Simulation summary

PBE+D3(BJ) gives ordered Hf0.75Zr0.25S1.25Se0.75 (Cm) (under biaxial strain of +1% in the (100) plane, other dimensions fixed) an orientationally averaged effective hole mass (harmonic average) of 0.377 m0, an energy relative to the unstrained structure of 2.253 meV per atom and an avg. in-plane stress (+ = tension) of 1.527 GPa.
LDA gives Y2AlGaO6 (R3) (remark: doubtful) an orientationally averaged effective hole mass (harmonic average) of 1.094 m0.
mBJ predicts that MgGeO3 (R32) (-0.8% biaxial strain in the (11-20) plane) (remark: doubtful) has an orientationally averaged effective hole mass (harmonic average) of 3.211 m0.
PBEsol predicts that NaBS2 (P21/c) (+1.5% biaxial strain in the (001) plane) has an orientationally averaged effective hole mass (harmonic average) of 0.736 m0, an energy relative to the unstrained structure of 1.073 meV per atom and an avg. in-plane stress (+ = tension) of 0.566 GPa.
PBEsol gives CdZnTe2 (P3m1) an orientationally averaged effective hole mass (harmonic average) of 0.182 m0, a G_VRH of 17.50 GPa, an E_VRH of 46.43 GPa, an elastic constant C11 of 67.42 GPa and an elastic constant C12 of 33.87 GPa.
PBE gives RbLiSn2Cl6 (P4/mmm) (at 3 GPa) an orientationally averaged effective hole mass (harmonic average) of 0.059 m0.
rVV10 gives ordered Sc0.25Al0.75N (P-43m) an orientationally averaged effective hole mass (harmonic average) of 2.117 m0.
PBEsol predicts that LaTiNO2 (I212121) (remark: doubtful) has an orientationally averaged effective hole mass (harmonic average) of 0.857 m0.
rev-vdW-DF2 gives ordered GeS0.25Se0.5Te0.25 (Pm) (ε_biax = -2% in the (001) plane) (remark: doubtful: the gap is so narrow that the bands may be inverted) an orientationally averaged effective hole mass (harmonic average) of 0.395 m0.
r2SCAN gives ordered W0.75Mo0.25Se2 (Imm2) an orientationally averaged effective hole mass (harmonic average) of 0.878 m0.
PBEsol predicts that ordered Sr0.5Ca0.5SnO3 (P4/mmm) (remark: doubtful) has an orientationally averaged effective hole mass (harmonic average) of 1.006 m0.
PBEsol gives ordered CsAuBr1.5Cl1.5 (Fmm2) an orientationally averaged effective hole mass (harmonic average) of 0.127 m0.
LDA gives Ge4N4OS (Cm) an orientationally averaged effective hole mass (harmonic average) of 2.157 m0.
PBEsol gives In2N3Y (P-3m1) (remark: doubtful) an orientationally averaged effective hole mass (harmonic average) of 0.632 m0.
PBEsol gives a two-dimensional crystal of PbSe (lead(II) selenide) (ε_yy = +1%, other strain components zero, y in-plane and ⊥ shortest lattice vector) an orientationally averaged effective hole mass (harmonic average) of 0.120 m0, an energy relative to the unstrained structure of 0.720 meV per atom and a uniaxial stress (tension positive) of 0.516 N/m.
r2SCAN+rVV10 gives SnGeO3 (R32) an orientationally averaged effective hole mass (harmonic average) of 0.325 m0.
PBE gives AlCuP4Sn2 (I-4) an orientationally averaged effective hole mass (harmonic average) of 0.163 m0.
PBE gives vacancy-ordered double perovskite cesium hexachlorotellurate (-1.6% uniaxial strain parallel to [110]) (remark: doubtful) an orientationally averaged effective hole mass (harmonic average) of 2.562 m0.
PBEsol predicts that a two-dimensional crystal of HfPtS2Se2 (in-plane strain: +1.6%, biaxial) has an orientationally averaged effective hole mass (harmonic average) of 0.331 m0, an energy relative to the unstrained structure of 4.540 meV per atom and an average in-plane stress σ_2D (+ tensile, − compressive) of 1.325 N/m.
r2SCAN gives AgAu3S2 (C2/m) an orientationally averaged effective hole mass (harmonic average) of 1.628 m0.
r2SCAN predicts that cubic scandia ([001], [110] shear strain component = +1.12%) (remark: doubtful) has an orientationally averaged effective hole mass (harmonic average) of 1.726 m0.
MS2 gives ordered Sn0.25Ge0.75Te (Cm) (ε_biax = -0.5% in the (001) plane) an orientationally averaged effective hole mass (harmonic average) of 0.191 m0.
PBE predicts that ordered In0.2Ga0.4Al0.4As (Cm) (ε_biax = +2% in the (001) plane) has an orientationally averaged effective hole mass (harmonic average) of 0.072 m0, an energy relative to the unstrained structure of 6.587 meV per atom and an avg. in-plane stress (+ = tension) of 2.127 GPa.
revPBE predicts that Ga5AlP6 (P3m1) has an orientationally averaged effective hole mass (harmonic average) of 0.243 m0.
PBEsol predicts that AlGaN3Sc (Cc) (remark: doubtful) has an orientationally averaged effective hole mass (harmonic average) of 1.832 m0.
GLLB-SC gives Cs2LiS4V (Fddd) (+1.2% uniaxial strain parallel to [010]) an orientationally averaged effective hole mass (harmonic average) of 2.647 m0.
r2SCAN gives ordered Sn0.25Ge0.25Si0.5O2 (P1) (+1.5% uniaxial strain parallel to [001]) (remark: doubtful) an orientationally averaged effective hole mass (harmonic average) of 5.991 m0.
PBEsol gives WMoO6 (P4/n) (+1% uniaxial strain along [100]) (remark: doubtful) an orientationally averaged effective hole mass (harmonic average) of 6.830 m0.
PBE predicts that YScAl2O6 (P-3m1) (+1% biaxial strain in the (10-10) plane, other dimensions held) has an orientationally averaged effective hole mass (harmonic average) of 1.219 m0, an energy relative to the unstrained structure of 2.602 meV per atom and an avg. in-plane stress (+ = tension) of 4.015 GPa.
r2SCAN predicts that AlN3Sc2 (Immm) (ε_biax = +1% in the (001) plane) has an orientationally averaged effective hole mass (harmonic average) of 0.417 m0, an energy relative to the unstrained structure of 3.340 meV per atom and an avg. in-plane stress (+ = tension) of 5.054 GPa.
PBEsol gives ordered In0.5GaAl0.5O3 (Cm) an orientationally averaged effective hole mass (harmonic average) of 2.979 m0.
PBEsol predicts that ordered BaZr0.5Ti0.5O3 (P4/mmm) (+2% uniaxial strain parallel to [001]) (remark: doubtful) has an orientationally averaged effective hole mass (harmonic average) of 1.266 m0.